Simulation summary

r2SCAN+rVV10 gives one N2 molecule in amorphous Y2Si2O7 (at one cell's bottleneck, in a ring of 2 Y, 3 Si and 5 O atoms, centred 1.71 Å from the nearest atom of the undisturbed glass, closest contact N to O 2.18 Å, at the transition state) (remark: a learned potential made the glass) a Bader charge of the molecule of -0.13 e, a bond length in the molecule of 1.111 Å, a largest displacement of an atom of the glass of 0.69 Å and a strain energy of the glass of 1.55 eV.

ωB97X-D3(BJ) gives the reactant complex of the gas-phase ligand exchange AlH(CH3)2 + Si(CH3)3(N(CH3)2) → AlH(N(CH3)2)(CH3) + Si(CH3)4 (total electron spin 0) a Al-C distance (bond that the reaction breaks) of 1.98 Å, a Al-C Mayer bond order (bond that the reaction breaks) of 1.06, a Si-N distance (bond that the reaction breaks) of 1.82 Å, a Si-N Mayer bond order (bond that the reaction breaks) of 0.84, a Al-N distance (bond that the reaction forms) of 2.07 Å and a Al-N Mayer bond order (bond that the reaction forms) of 0.45.

r2SCAN+rVV10 predicts that the ligand transfer F* + TiCl4 → Cl* + TiFCl3, which hands Cl to a top Sc atom (originally bonded to 5 F) on ScF3(100) at its fivefold site (1.62 nm² cell) has a length of the new Cl-Sc bond in the product of 2.66 Å.

r2SCAN on HSE06 geometries predicts that Sn on Hf's site next to Y on Hf's site in monoclinic HfO2 in P21/c (charge +1, spin 1, about C1 symmetry, nucleus: O with 2 Hf at 2.11 to 2.20 Å and 1 Y at 2.25 Å, with the most spin) (remark: in a test radical the isotropic part was over 25% off the all-electron value) has an isotropic ¹⁷O hyperfine coupling a of -36.8 MHz and an axial ¹⁷O hyperfine coupling b (A∥ = a + 2b) of -47.8 MHz.

PBEsol ΔSCF on r2SCAN geometries gives a defect pair of a Ga atom occupying a Zr lattice site and an Y atom occupying a Zr lattice site in monoclinic ZrO<sub>2</sub> (charge -2, atom: O with 1 Ga at 1.91 Å, 1 Zr at 2.08 Å and 1 Y at 2.22 Å, 1.9 Å from the defect) (remark: such values missed their lab check) a core-level O 1s binding-energy shift (relative to the same site in the perfect crystal) of -0.72 eV and a core-level O 1s binding-energy shift (relative to the mean over O's sites in the perfect crystal) of -0.94 eV.

CCSD(T)//ωB97X-D3(BJ) predicts that the gas-phase dissociation SnMe3(NHMe) → SnMe2(NHMe) + CH3 (remark: not checked against measurements) has a bond dissociation energy at 0 K of 2.87 eV.

rev-vdW-DF2//r2SCAN+rVV10 predicts that the reaction HCl(g) → Cl(surface) + 1/2 H2(g) on Cl/Co(0001) with 4.8 Cl atoms nm⁻² adsorbed on the originally clean surface (simulation cell with a 0.63 nm² cross-section parallel to the surface) (remark: r2SCAN+rVV10 missed its lab check) has a mean reaction energy (from zero up to this coverage) of -1.49 eV.

RPBE on rescaled rev-vdW-DF2 geometries gives In in place of one Ti atom 0.2 Å below the TiN(100) surface (In relaxes off the site) (remark: the same calculation in rev-vdW-DF2 missed its lab check on pure metals; run without spin, though it may be magnetic) a substitution energy (In taken from gaseous InH3 minus 3/2 H2, Ti returned to solid Ti) of 1.38 eV and a segregation energy (from the like site 4.2 Å deep, negative if this site is favored) of -2.90 eV.